| crystal | space group | case | theory | distance from P to Ga (the 4 nearest Ga) [Å] | stretching force constant between P and Ga (the 4 nearest Ga) [eV/Å²] |
|---|---|---|---|---|---|
| zinc-blende gallium arsenide | - | arsenic-site phosphorus, charge state q = 0 | DFT-PBEsol | 2.40 | 5.7 |
| zinc-blende GaP | F-43m | - | DFT-r2SCAN | 2.37 | 6.4 |